DFT results

| formula | space group | system | functional | result |
|---|---|---|---|---|
| hcp copper | - | neutral H interstitial, 36-atom cell | GGA-PBEsol | maximum change in position of a host atom 0.039 angstrom |
| ordered In0.8Ga0.2Sb | R3m, #160 | neutral vacancy on the Sb sublattice (site 2 of 5), 30-atom cell, from the pure elements | GGA-PBEsol | defect formation enthalpy ΔHf 2.25 eV |
| NaAgClBr | R3m, #160 | (11-20) surface plane, 4.1 Å film | LDA | ionization potential (IP) 5.99 eV |
| ordered Sc0.8In0.2N | Immm, #71 | (010) surface plane, 9.1 Å film | rev-vdW-DF2 | electron affinity (EA) 3.46 eV |
| CrMnO4 | Cmmm, #65 | N on the O site (next to 1 Cr and 2 Mn), 1 in 16 | GGA-PBEsol | lattice parameter along the a axis 6.207 angstrom; unit cell dimension b 6.227 angstrom; cell parameter along the c axis 2.840 angstrom; average distance from the dopant site to its 3 nearest neighbors 1.847 angstrom; ΔV_atom/V_atom 0.097 % |
| CrPSe4 | C2/m, #12 | - | LDA | calculated band gap Eg 0.00 eV |
| InGa3Al2N6 | Cm, #8 | neutral Al-on-Ga antisite defect (site 1 of 3), 24-atom cell, from the pure elements | MACE-MPA-0 (machine-learned potential) | defect formation enthalpy ΔHf -1.72 eV |
| Y2C (diyttrium carbide) | - | film, in (11-20) orientation,, about 7 Å thick | GGA-PBE | electronic density of states near the Fermi level (within about 0.2 eV) 0.884 states/eV per atom |